## rhombohedral CdIn(01-12) (space group R-3m)
r2SCAN+rVV10 results
E$_{vac}$ − E$_F$: 4.0 eV